Calculated properties

non-crystalline In–Ga–Zn oxide with [In]:[Ga]:[Zn] = 1:4:1, Ga atom (with a share of the trapped electrons; neighbours O at 1.88, 1.89 and 1.93 Å; nearest metal Ga at 2.60 Å; 1.42 Å from the defect) at an O vacancy (charge 0; the missing O was bonded to 3 Ga; nearest metals Ga at 1.4 Å, Ga at 1.7 Å, Ga at 2.4 Å, Ga at 3.5 Å and In at 3.6 Å) / DFT-r2SCAN (remark: a learned potential made the glass) / n_s(defect) − n_s(no defect) within the same atom's sphere: 0.08
hexagonal La2O3(0001) hydroxylated to 10.0 OH groups/nm², surface O atom (bonded to H and 2 La, and to Al of the adsorbate; 0.2 Å above the adsorbate-free surface's top heavy atom) beside the adsorbed product of the step O-AlMeCl* + H2O → O-AlCl(OH)* + CH4 (earlier: AlMe2Cl monomer binds at O-H and loses Me as CH4), adsorbate coverage of 0.83 per nm² / r²SCAN ΔSCF on r²SCAN+rVV10 geometries (remark: its lab check passed, but had no case like this; one of several forms of this termination; the surface is metastable, as it has a lower form; the product may have lower forms; a little less sure, as it converged slowly) / BE(O 1s) relative to E_vac of the surface prior to adsorption (single-line experimental calibration): 535.74 eV
a free-standing (100) film of 6 cation layers cut from polar orthorhombic (Pca21) HfO2, polar axis c, 1×2 cell, bare, doped with 1 N for O and 1 F for O per 51 Å² cell, dopants in the middle layers / r²SCAN+rVV10 (remark: not checked against measurements; the doped film is only metastable) / mean cation CN of F: 3 / mean fluorine bond length ⟨d⟩: 2.230 Å / average Bader charge on the fluorine atoms: -0.80 e / mean cation CN of N: 4 / mean nitrogen bond length ⟨d⟩: 2.140 Å / average Bader charge on the nitrogen atoms: -1.69 e
gaseous Hf(NMe2)2, name: bis(dimethylamido)hafnium / G0W0@ωB97X-D3(BJ)//ωB97X-D3(BJ) (remark: not checked against measurements) / negative of the energy of occupied level 1 relative to vacuum, counted from the highest, degenerate levels grouped: 5.9 eV / negative of the energy of occupied level 2 relative to vacuum, counted from the highest, degenerate levels grouped: 8.4 eV / negative of the energy of occupied level 3 relative to vacuum, counted from the highest, degenerate levels grouped: 8.8 eV / negative of the energy of occupied level 4 relative to vacuum, counted from the highest, degenerate levels grouped: 11.2 eV / negative of the energy of occupied level 5 relative to vacuum, counted from the highest, degenerate levels grouped: 11.5 eV / negative of the energy of occupied level 6 relative to vacuum, counted from the highest, degenerate levels grouped: 13.2 eV
amorphous Si2N2O with 1.7 NH2, 3.4 OH and 3.4 NH per nm², band of the Si-N stretch of NH2 bonded to Si (2 modes per cell), 1.2 nm² cell / DFT-PBEsol (remark: such values missed their lab check in r2SCAN+rVV10; one small patch, and a learned potential made the glass) / harmonic vibrational frequency (intensity-weighted average): 860 cm⁻¹
α-cristobalite SiO2(101) with 4.9 single silanols per nm², band of the Si-O stretch of O bonded to Al and Si (mixed with the Al-O stretch of O bonded to Al and Si; one mode per cell) at the reacting site after the step O-SiMe3* + Al2Me6 → O-Al2Me5* + SiMe4 (earlier: SiMe3(NMe2) binds at O-H and loses NMe2 as HNMe2), 1.6 nm² cell / DFT-PBEsol (remark: not checked against measurements; the product may have lower forms) / out-of-plane IR intensity per cell: 280 km/mol
4H-SiC(0001) slab whose top Si atoms each carry one OH, ordered monolayer of the silanetriol C12H12O3Si (O-H* + R-Si(OH)3 → O-Si(OH)2R* + H2O, R = biphenyl-4-yl), molecular coverage 4.07 nm⁻², 2 per periodic cell / rev-vdW-DF2 (remark: this kind of calculation missed its lab check; on the hexagonally stacked one of this polytype's two terraces; such tilts were far too large; the silanes aren't cross-linked) / average tail tilt angle from the surface normal: 29.5 °
clean TiN(100) surface, P atom (in Cl2P; bonded to 2 Cl, and to Ti of the surface) of reacted PCl3 (split into Cl2P (on Ti) and Cl (on Ti)), adsorbate coverage of 0.86 per nm² / RPBE ΔSCF on r²SCAN+rVV10 geometries (remark: its lab check passed, but had no case like this; other products may be lower) / binding energy of the P 2p3/2 photoemission line (zero at the Fermi level, calibrated using one measured line): 130.17 eV
AlH2I on the Al-terminated (10-11) surface of Ni2Al3 / rev-vdW-DF2 / ΔZPVE on adsorption: 0.04 eV / q_ads (Bader): -1.16 e / work function change upon adsorption at one adsorbate per 1.21 nm²: 0.44 eV / highest harmonic wavenumber of the adsorbate: 1841 cm⁻¹
amorphous In-Ga oxide (In:Ga = 3:1), O atom (bonded to 1 In and 2 Ga at 1.85 to 2.26 Å), defect-free, quenched sample 7 / HSE06 on r²SCAN geometries (remark: such values missed their lab check; a learned potential made the glass) / ¹⁷O quadrupolar coupling constant C_Q: 4.00 MHz
bare Mo(110), C atom (bonded to H and 2 C, and to Mo of the surface; C-C 1.43 to 1.45 Å, C-surface Mo 2.20 Å; one of 2 alike) of intact adsorbed SiPh(OMe)3, coverage 0.65 per nm² / PBEsol ΔSCF on r²SCAN+rVV10 geometries (remark: not checked against measurements) / core-level C 1s binding-energy shift (relative to C bonded to H and 2 C in gaseous SiPh(OMe)3, C-C 1.39 Å, the lower in binding energy of 2 such, after adding the adsorbate-free surface's work function): -1.42 eV
amorphous In-Ga-Zn oxide (In:Ga:Zn = 1:3:6), O atom (bonded to 4 Zn; 2.50 Å from the defect) at interstitial H (charge -1; as H on metal; nearest metals Zn at 1.6 Å, Zn at 1.7 Å, Zn at 2.8 Å, Zn at 2.8 Å and Ga at 2.9 Å) / DFT-r2SCAN (remark: such values missed their lab check; a learned potential made the glass; usually not the lowest form at this charge; includes a lasting rearrangement of the glass; the sign means little, as η is near 1) / ¹⁷O quadrupolar coupling constant C_Q: -1.85 MHz / η_Q: 0.94
As-vacancy defect near the interface of pseudomorphically strained In0.5Al0.5As on In0.5Ga0.5As(001), distance into In0.5Al0.5As from interface 1: 2.2 Å, first coordination shell of 2 Al and 2 In / DFT-HSE06 (remark: one site in one model) / total spin magnetisation in charge state +2: 1 Bohr magnetons / R_min(In-In) across the vacancy (charge +2): 3.95 Å / Hirshfeld spin population of the most spin-polarized atom, In, charge state +2: 0.24 Bohr magnetons
additional Cl atom in a-Al60Ti40, in one cell, at the most stable site, with nearby atoms Ti 2.31, Ti 2.36, Ti 2.40, Ti 2.43, Al 2.57 Å away / DFT-r2SCAN (remark: a most stable site has a host atom moved to another place, and a lower one may have been missed; a learned potential made the glass) / Cl Bader charge: -1.10 e / approximate partial volume of Cl: 16.6 Å³ / ΔM on Cl incorporation: 1.11 Bohr magnetons / largest displacement magnitude among host atoms (on Ti): 4.51 Å
Ca5Hf4O13 (space group Cmc2_1) / r²SCAN+rVV10 with PBEsol's Born charges and ε∞ (remark: not checked against measurements) / static relative permittivity (at 0 K): 22.4
amorphous In-Zn oxide (In:Zn = 5:1), interstitial H (charge 0; as H on metal; nearest metals Zn at 1.8 Å, In at 2.2 Å, In at 2.8 Å, In at 3.0 Å and Zn at 3.1 Å) / DFT-HSE06 (remark: not checked against measurements; a learned potential made the glass; the structure isn't a minimum in HSE06) / energy above the mean of the adjacent charge states, positive if this form is never stable, only the hydride counted at -1: 2.38 eV
Ru (space group P63/mmc), Si-F pair (Si on Ru's site and F off-centre on a vacant Ru site), 96-site supercell, 3.64 Å apart, on lattice sites 4.27 Å apart, sharing 3 host neighbours, F beside 3 Ru / PBEsol on rescaled r²SCAN geometries (remark: the same calculation in r2SCAN missed its lab check on indium's pairs in Cu and Ag; may include binding to the vacancy beside F; the interaction reaches far, so further shells and periodic images may matter) / E_b (positive if bound): -0.135 eV
H-Si(110) surface with each top Si atom singly terminated, etch step (*Si)(*SiH)2Si• + HCl(g) → (*Si)(*SiH)2SiCl + H(g) (the dangling bond taking Cl from HCl), lateral cell size: 1.25 nm² / r²SCAN+rVV10 / dipole moment change Δμ_z per cell (z pointing out of the surface, after minus before the step, any volatile product removed): -0.10 e Å
SiO2 on the polar planes of SiC (4H polytype), O vacancy (charge +2; 2.5 Å into the amorphous SiO2 from the interface at the C face (000-1) of 4H-SiC; nearest its centre are Si at 2.1 Å, O at 2.2 Å and O at 2.6 Å) in a stack / PBEsol on HSE06 geometries (remark: atoms' shifts narrowly missed their lab check; one small model of the interface; atoms move off their sites) / defect-induced initial-state Si 2p CLS of a single atom at 2.1 Å from the centre of the defect: 1.86 eV / defect-induced initial-state O 1s CLS of a single atom at 2.2 Å from the centre of the defect: 2.17 eV / defect-induced initial-state O 1s CLS of a single atom at 2.6 Å from the centre of the defect: 1.20 eV / defect-induced initial-state O 1s CLS of a single atom at 2.8 Å from the centre of the defect: 1.90 eV / defect-induced initial-state O 1s CLS of a single atom at 2.9 Å from the centre of the defect: 1.59 eV / defect-induced initial-state Si 2p CLS of a single atom at 3.0 Å from the centre of the defect: 1.93 eV
interstitial H near the interface of amorphous HfO2 on monolayer WS2, 4.3 Å into the amorphous HfO2 from interface 1, bonded to 1 Hf + 1 O at charge +1, bonded to 2 Hf at charge -1 / HSE06+D3(BJ) (remark: one site in one model; a metastable level; its depth differs with its charge; this method missed its lab check) / (0/-1) charge transition level above the VBM of monolayer WS2: 0.35 eV / trap depth ε(0/-1) below the monolayer WS2 CBM: 1.72 eV / Fermi level above the amorphous HfO2 VBM at which charge states 0 and -1 have equal formation energy: 1.64 eV / depth of the (0/-1) defect level below the conduction band edge of amorphous HfO2: 3.92 eV
amorphous In-Ga-Zn oxide (In:Ga:Zn = 3:2:1), In atom (bonded to 4 O and 1 H; to 6 O without the defect; 1.94 Å from the defect) at an O vacancy holding two H (charge +2; as one H on metal and a hydroxyl; the missing O was bonded to 2 In and 1 Ga; nearest metals In at 2.0 Å, In at 2.1 Å, Ga at 2.8 Å, Ga at 3.0 Å and Ga at 3.4 Å) / DFT-r2SCAN (remark: such values missed their lab check, which had only other elements; a learned potential made the glass) / ¹¹⁵In quadrupolar coupling constant C_Q: 351 MHz / η_Q: 0.28
bare AlN(10-10), Al atom (in C4H10AlO; bonded to O and C, and to 2 N of the surface) of reacted AlMe2(OiPr) (split into C4H10AlO (on Al and N) and CH3 (on Al)), coverage 0.59 per nm² / r²SCAN+rVV10 (remark: other products may be lower) / length of the Al–O bond: 1.88 Å / length of the Al–C bond: 1.94 Å / d_min(Al_ads–N_surf): 1.89 Å / distance from Al to the farthest surface N atom bonded to it: 2.15 Å / z − z(top heavy atom of the adsorbate-free surface): 1.4 Å
β-Si3N4(0001) with 6.0 NH2 and 6.0 NH per nm², band of the N-H stretch of hydrogen-bonded NH2 bonded to Hf and Si (the lower in wavenumber of 2 such; one mode per cell) at the reacting site after the step N-HfCl3* + NH3 → N-HfCl2(NH2)* + HCl (earlier: HfCl4 binds at N-H and loses Cl as HCl), 1.5 nm² cell / r²SCAN+rVV10 (remark: such values missed their lab check in r2SCAN+rVV10; the product may have lower forms; rough for a hydrogen-bonded group) / anharmonic frequency (Morse estimate): 3003 cm⁻¹
single Mo adatom at a close-packed step on vicinal V(110) / DFT-PBEsol (remark: the same calculation in r2SCAN+rVV10 missed its lab check on barriers; the adatom is metastable, as it's lower once it enters or rearranges the surface) / energy barrier for adatom hops across the upper terrace: 0.227 eV / E_a for hopping along the step foot: 0.231 eV / energy barrier for an adatom at the upper step edge to hop down to the lower terrace: 1.498 eV / saddle-point energy for hopping down the step relative to the terrace-diffusion saddle point: 1.230 eV / push-out barrier for step descent, from the upper edge: 0.069 eV / Ehrlich–Schwoebel barrier for exchange (step-descent saddle energy minus terrace saddle energy): -0.199 eV